| formula | case | method | remark | binding energy (positive if bound) relative to 2 separate atoms of interstitial F 6.3 Å into the amorphous InGaZnO4 (Fermi level at the CBM of amorphous InGaZnO4) [eV] |
|---|---|---|---|---|
| oxygen vacancy with 2 incorporated fluorine atoms near the interface of amorphous Al₂O₃ on amorphous InGaZnO₄ | d_int = 2.4 Å (in a-InGaZnO₄, from interface #1) | HSE | one site in one model; a nearby site is lower; a lower state of another sort isn't counted; a lower structure may be missing; includes a wider rearrangement of the stack; not checked against measurements | 2.88 |